DFT results

At the r2SCAN+D3(BJ) level, a (0001)-oriented surface of corundum-type rhodium(III) oxide (d_slab = 18.7 Å) shows an E_surf of 1.87 J/m^2.
According to AM05, a (110)-oriented surface of tetragonal FeNi2 (I4/mmm) (d_slab = 3.6 Å) (remark: doubtful: it includes the strain energy of another functional's geometry) has an E_surf of 2.90 J/m^2.